DFT results

We ran r2SCAN+rVV10 on PbSe (P63/mmc) and found that its nearest neighbours (Pb–Se) is 3.08 Å. We ran r²SCAN on GaNi12Ti3 (No. 187) and found that its nearest neighbours (Ni–Ni) is 2.43 Å, its nearest neighbours (Ni–Ga) is 2.51 Å and its nearest neighbours (Ti–Ni) is 2.52 Å. We ran r²SCAN on In2Rh2Y (No. 11) and found that its nearest neighbours (Rh–In) is 2.61 Å and its nearest neighbours (Y–Rh) is 2.89 Å. We ran r²SCAN on BiIr2Hf2Sb (No. 6) and found that its nearest neighbours (Hf–Ir) is 2.68 Å, its nearest neighbours (Ir–Sb) is 2.69 Å and its nearest neighbours (Ir–Bi) is 2.77 Å. We ran r²SCAN on CuAlS2O8 (No. 12) and found that its nearest neighbours (S–O) is 1.46 Å, its nearest neighbours (Al–O) is 1.86 Å and its nearest neighbours (Cu–O) is 1.86 Å. When V2NbSi6 (No. 21) is calculated with r²SCAN, the nearest neighbours (Si–Si) is 2.45 Å, the nearest neighbours (V–Si) is 2.49 Å and the nearest neighbours (Nb–Si) is 2.58 Å. When NpIn2Br8 (No. 12) is calculated with r2SCAN+rVV10, the nearest neighbours (In–Br) is 2.47 Å and the nearest neighbours (Np–Br) is 2.67 Å. When Pt2CoNa2O6 (No. 12) is calculated with r2SCAN+U, the nearest neighbours (Pt–O) is 2.03 Å, the nearest neighbours (Co–O) is 2.06 Å and the nearest neighbours (Na–O) is 2.39 Å.